DFT results

1. (10-10)-oriented CoPtCu₄ surface (P-3m1), film thickness 4.5 Å: DFT-LDA near-Fermi-level density of states (DOS, window half-width ≈ 0.2 eV) 0.794 states/eV per atom, spin polarization around the Fermi energy -47.04 %, highest spin magnetic moment among all atomic sites 1.662 μB
2. stannite Cu₂ZnGeS₄, substitutional Si impurity at the Zn site (Si_{Zn}), 1/4 substitution: DFT-LDA computed electronic gap between occupied and empty levels 0.000 eV
3. (110)-oriented ZrNiBi surface (F-43m), film thickness 8.8 Å: r2SCAN meta-GGA workfunction 4.10 eV
4. Pt₂CuGa (I4/mmm): DFT-LDA (remark: doubtful: it includes the strain energy of another functional's geometry) ΔHf -0.46 eV atom⁻¹
5. Ca₂SnS₄ (Pbam): DFT-LDA computed electronic gap between occupied and empty levels 0.598 eV
6. PtNi₃ (P6₃/mmc), substitutional Mn impurity at the Ni site (Mn_{Ni}), 1/18 substitution: SevenNet-l3i5 (machine-learned potential) energy of substitution -0.24 eV
7. Sc7Ga3N2 (Cmmm), neutral Ga interstitial, 24-atom cell: r2SCAN+SOC near-Fermi-level density of states (DOS, window half-width ≈ 0.4 eV) 0.444 states/eV per atom
8. AuGa (P63/mmc): SCAN+rVV10 near-Fermi-level density of states (DOS, window half-width ≈ 0.2 eV) 0.321 states/eV per atom, average Fermi velocity 10.99 10⁵ m/s
9. Al3BP2As2 (Pmm2), S substituting for P (next to 4 Al), 1 in 18: r2SCAN meta-GGA lattice parameter a 3.762 Å, lattice parameter b 3.766 Å, unit-cell parameter c 10.90 Å, average distance from the impurity site to the 4 nearest atoms 2.408 Å, ΔV_atom/V_atom -0.094 %
10. Ca₄Sn₃GeN₈ (R-3m), neutral vacant N site (Va_{N}) (next to 3 Ca and 3 Sn), 32 atoms/cell: r2SCAN+D3(BJ) (remark: doubtful) net magnetic moment of the simulation cell (spin only) 0.156 μB, highest spin magnetic moment among all atomic sites 0.010 μB
11. spinel GeCu₂O₄ (I4₁/amd), substitutional P impurity at the O site (P_{O}), 1/16 substitution: HSE06 hybrid DFT (remark: doubtful: the cells may be in different spin or electronic states, so their differences needn't come from the stated change) computed electronic gap between occupied and empty levels 1.089 eV, net magnetic moment of the simulation cell (spin only) 1 μB
12. (10-11)-oriented Sc₄Ir₂Si surface (R-3m), film thickness 15.4 Å: vdW-DF-cx workfunction 2.17 eV
13. Sr2Ta2O7 (C2/m), N substituting for O (3-fold site), 1 in 21: HSE06 hybrid DFT lattice parameter a 6.771 Å, lattice parameter b 10.39 Å, unit-cell parameter c 5.723 Å, average distance from the dopant atom to the nearest neighboring atom 1.928 Å, ΔV_atom/V_atom 0.535 %
14. Sn₂Ge₃Te₅ (Cm): DFT (PBEsol) atomic volume 28.1 Å³/atom
15. Au₃Ag (Pmm2), neutral Au on the Ag site (Au_{Ag}), 32 atoms/cell: r2SCAN meta-GGA near-Fermi-level density of states (DOS, window half-width ≈ 0.4 eV) 0.259 states/eV per atom
16. Mg5Zn2O7 (Immm), Ca substituting for Mg (site 1 of 3), 10% Ca: TPSS computed largest energy gap near the Fermi level 2.962 eV, computed electronic gap between occupied and empty levels 2.962 eV